Calculated properties

r²SCAN run on cubic Pd3AgSn8 (Pm-3m) finished: shear modulus = 16 GPa, Young's modulus = 46 GPa
r2SCAN+rVV10 run on monoclinic Na2NiTi5O12 (Pm) finished: shear modulus = 28 GPa, Young's modulus = 76 GPa
GGA-PBE run on cubic ZrCu2Zn (Fm-3m) finished: shear modulus = 44 GPa, Young's modulus = 117 GPa
r²SCAN run on cubic YOs2 (Fd-3m) finished: shear modulus = 29.6 GPa, Young's modulus = 84.9 GPa
GGA-PBE run on cubic V4Mo3Sn (Im-3m) finished: shear modulus = 89 GPa, Young's modulus = 234 GPa
r2SCAN+rVV10 run on monoclinic Tl2F3 (P21/c) finished: shear modulus = 7 GPa, Young's modulus = 19 GPa
r2SCAN+rVV10 run on cubic Nd4As3H3 (I-43d) finished: shear modulus = 38.9 GPa, Young's modulus = 99.5 GPa
GGA-PBE run on zeta-V4C3 finished: shear modulus = 150 GPa, Young's modulus = 377 GPa